Simulation summary

formula & space group & case & functional & remark & result \\
\hline
CdI2 & - & neutral Cd vacancy in a sheet, 36-atom cell & DFT (PBEsol) & doubtful: the moment doesn't fit the electron count, so bands are partly filled on this k-mesh & net spin moment of the cell 1.75 μB; largest spin moment on one atom 0.128 μB \\
Ga$_{2}$Se$_{2}$Te & I4$_{1}$md & phosphorus on the selenium site (P$_{\mathrm{Se}}$), substitution level 1/12 & BEEF-vdW & doubtful: it includes the strain energy of another functional's geometry & substitution energy 1.57 eV \\
BaMnPtO$_{6}$ & P312 & - & r2SCAN+rVV10 & - & formation energy -1.65 eV/atom \\
MoSeTe & P$\bar{3}$m1 & - & M06 & - & calculated widest gap near the Fermi level 1.510 eV; calculated gap between filled and empty levels 1.510 eV \\
Mg$_{8}$AuAl$_{2}$ & Immm & (001) surface plane, 21.4-Å-thick slab & rev-vdW-DF2 & - & density of states within about 0.2 eV of the Fermi level 0.378 states/eV per atom \\
LaPd$_{2}$GeSb & P4/nmm & - & PET-OMat-S (machine-learned potential) & - & bulk modulus 97 GPa \\
La$_{3}$MnGaSe$_{7}$ & P6$_{3}$ & - & PBEsol+DMFT & not the ground state & largest lasting moment of a d shell in the paramagnet 4.742 μB; largest instantaneous moment of a d shell 4.770 μB \\
MgZr$_{9}$In$_{2}$ & P4/mmm & neutral indium vacancy (V$_{\mathrm{In}}$), 24-atom supercell, elemental reference states & SOGGA11 & doubtful: it includes the strain energy of another functional's geometry & formation energy 3.22 eV \\